Calculated properties

gas-phase dissociative attachment (e + NSi2H6 → SiH3⁻ + SiH3N), parent molecule: disilylaminyl radical by PBE0-D3(BJ)//ωB97X-D3(BJ) (remark: not checked against measurements) -> thermochemical threshold energy at 0 K 2.62 eV
amorphous form of InGaZnO4, O atom (bonded to 2 In and 1 Ga; 2.88 Å from the defect) at an O vacancy (charge 0; the missing O was bonded to 3 In; nearest metals In at 1.7 Å, In at 1.8 Å, In at 2.1 Å, Zn at 3.1 Å and In at 3.2 Å) by r²SCAN (remark: not checked against measurements; a learned potential made the glass; with the core hole its sign may differ) -> initial-state O 1s binding-energy shift (relative to its element's mean in the defect-free film) -0.20 eV, initial-state O 1s binding-energy shift (relative to the same atom without the defect) 0.00 eV
the reaction Rh(Me-amd)(CO)* → Rh(Me-amd)* + CO* on Si-terminated MnP-type RhSi(011) (axes b < a < c), Me-amd: N,N'-dimethylacetamidinate by r2SCAN+rVV10//rev-vdW-DF2 (remark: the same calculation in rev-vdW-DF2 missed its lab check) -> activation barrier from the adsorbed reactant 1.35 eV
amorphous BN with sp² bonding, reaction B-N + HF → B-F + H-N of one molecule with one B-N bond, single reaction site picked for a low TS: breaking bond 1.48 Å, first shell of attacked B 3 N, first shell of leaving N 3 B, angles to the bond at leaving atom 102° and 143° by r2SCAN on r2SCAN+rVV10 geometries (remark: not checked against measurements; the glass is a bond-switching model) -> energy of the molecule beside the bond before it reacts (relative to the free gas and the empty glass) -0.42 eV
AlH(acac)* on Ru(0001), acac: acetylacetonate by r2SCAN+rVV10//rev-vdW-DF2 (remark: the same calculation in rev-vdW-DF2 missed its lab check) -> formation energy (against Al(s), CH4(g), H2O(g) and H2(g)) 1.64 eV
amorphous In-Ga-Zn-O (In:Ga:Zn = 10:1:1), In atom (bonded to 4 O and 1 H; to 5 O without the defect; 2.01 Å from the defect) at an O vacancy holding one H (charge +1; as H on metal; the missing O was bonded to 4 In; nearest metals In at 2.2 Å, In at 2.2 Å, In at 2.5 Å, In at 3.1 Å and Zn at 3.4 Å) by HSE06 on r2SCAN geometries (remark: such values missed their lab check, which had only other elements; a learned potential made the glass; the sign means little, as η is near 1) -> quadrupole coupling C_Q of ¹¹⁵In -184 MHz
CH4 adsorbed at the (011) face of IrSi with Si termination (axis convention b < a < c) by rev-vdW-DF2 (remark: this method missed its lab check) -> adsorption energy (negative if bound) -0.15 eV
Sc5Pd4Si6 [Immm], r2SCAN-relaxed structure, a < b < c by GGA-PBEsol -> ballistic conductance per area (across the (001) plane) 0.133 ×10¹⁵ S/m², ballistic conductance per area (across the (100) plane) 0.276 ×10¹⁵ S/m², ballistic conductance per area (across the (010) plane) 0.192 ×10¹⁵ S/m², ballistic conductance per area (across the (110) plane) 0.264 ×10¹⁵ S/m², ballistic conductance per area (across the (101) plane) 0.268 ×10¹⁵ S/m², ballistic conductance per area (across the (011) plane) 0.178 ×10¹⁵ S/m²